compound & system & theory & remark & quadrupole coupling C_Q of ⁶⁷Zn [MHz] \\
\hline
InGaZnO$_{4}$ in the amorphous state & Zn atom (bonded to 5 O; 3.92 Å from the defect) at an O vacancy holding one H (charge -1; as H on metal; the missing O was bonded to 1 In and 3 Zn; nearest metals In at 1.4 Å, Zn at 2.2 Å, Zn at 2.4 Å, Zn at 3.0 Å and In at 3.2 Å) & LAK on r2SCAN geometries & such values missed their lab check; a learned potential made the glass; metals trap two of the electrons, and in HSE06 such forms are almost never as stable as charge +1; includes a lasting rearrangement of the glass & 26.5 \\